First-principles data

| Compound | Symmetry | Case | Functional | Remark | Result |
|---|---|---|---|---|---|
| Cd2Zn3Se2Te3 | Cm | - | PET-OMat-S (machine-learned potential) | - | volume 30 Å³/atom |
| Nb3B4 | C2/m | Cd substituting for Nb (7-fold site), 1 in 15 | r2SCAN+SOC | doubtful: it includes the strain energy of another functional's geometry | substitution energy 3.9 eV |
| Ca5Ag4Zn intermetallic | P4/mmm | - | DFT-r2SCAN | - | E_form -0.3 eV atom⁻¹ |
| Ir2Co2NiAl5 | - | (110) film, about 8 Å thick ({101} on the underlying tetragonal axes), with Pt for the outermost Al | DFT (LDA) | - | magnetic moment 0.1 μB/atom |
| SnO2 | P-3m1 | sheet, 2 layers | r2SCAN+D3(BJ) | - | cleavage energy 0.3 J m⁻² |
| Sc6AsS5 | C2/m | Ti substituting for Sc (site 2 of 2), 16.7% Ti | HSEsol | - | density of states N(E) averaged over approximately E_F ± 0.4 eV 0.293 states/eV per atom |
| calcium manganese iodide (Ca2MnI6) | - | I-site Te in a sheet, 1 in 24 | HLE16 | doubtful | valence band maximum below the vacuum level 7.6 eV |
| YbRh2 intermetallic | Fd-3m | - | DFT-PBEsol | - | spin polarisation of the electronic states near the Fermi level -26.05 %; highest spin magnetic moment among all atomic sites 0.256 Bohr magnetons |